{"compound": "MoWPt4Si6", "space_group": "Pm", "system": "-3% biaxial strain in the (001) plane, other dimensions held", "method": "rSCAN", "calculated band-gap energy [eV]": 0.0}
{"compound": "Ti4PtSe10", "space_group": "P-3m1", "method": "HSE06+D3(BJ)", "remark": "doubtful", "calculated band-gap energy [eV]": 0.2}